When a neutral B interstitial in Ti6NO2 (P-31m) (27-atom cell) is calculated with SCAN+rVV10, the DOS within ~0.4 eV of EF is 0.516 states/eV per atom.

We ran r²SCAN on the point defect Mo_Ti in Ti2NbSn (P4/mmm, No. 123) (substitution level 1/16) and found that its ΔE_sub is 0.5 eV.

We ran PBEsol on the (10-10) surface of Ru3Ir2Co (P-3m1) (4.6 Å film) and found that its DOS within ~0.2 eV of EF is 1.560 states/eV per atom, its spin polarisation near the Fermi level is 6.76 % and its highest spin moment of any atom is 1.542 μ_B.

When Au2GaSn2 (Cmc21, No. 36) is calculated with PBEsol, the lowest Γ-point phonon frequency excluding acoustic modes (imaginary reported as negative) is 26.97 cm^-1.

We ran v2-sregTM on a two-dimensional (2D) nanosheet of PtSe2 (R-3m, No. 166) (2 monolayers) and found that its E_vac − E_CBM is 4.6 eV.

When the point defect Al_Ga (q = 0) in ordered SrGa0.5Al3.5 (P-4m2, No. 115) (calculated in a cell of 40 atoms) is calculated with HSE06, the DOS within ~0.4 eV of EF is 0.215 states/eV per atom.

We ran r²SCAN on a (11-20)-oriented Mg2Au4AgAl surface (R-3m, No. 166) (11.4 Å slab) and found that its work function φ is 4.4 eV.

When LiRuO3 (Pnma, No. 62) is calculated with HISS, the calculated electronic band gap is 0.0 eV.

When HfVGa (P4/nmm) is calculated with HSE06 (remark: doubtful: it includes the strain energy of another functional's geometry), the formation energy from the elements is -0.4 eV/atom.

We ran PET-MAD-S 1.6 (machine-learned potential) on ordered AlP0.5As0.5 (I-42d, No. 122) and found that its mean atomic volume is 22 A^3/atom.

When a (100)-oriented MnPtCu2 surface (I4/mmm, No. 139) (5.5 Å slab) is calculated with PBEsol+DMFT, the calculated electronic band gap is 0.0 eV.

When a (10-10)-oriented Mg3Y3Ir2Au surface (P-62m, No. 189) (6.4 Å slab) is calculated with v2-sregTM, the work function φ is 3.3 eV.

We ran PBEsol on Ba2YS3 (C2/m, No. 12) and found that its formation energy from the elements is -2.1 eV/atom.

When Sc2Mn2Ga2C (C2/m, No. 12) is calculated with MACE-MPA-0 (machine-learned potential), the lowest Γ-point phonon frequency excluding acoustic modes (imaginary reported as negative) is 98.24 cm^-1.

We ran r2SCAN+D3(BJ) on LuSc5IrO12 (P1) and found that its total magnetic moment per atom is 0.2 Bohr magnetons per atom.

When Ba2SrRuSb2O6 (P-3m1, No. 164) is calculated with PBEsol, the DOS within ~0.4 eV of EF is 0.365 states/eV per atom.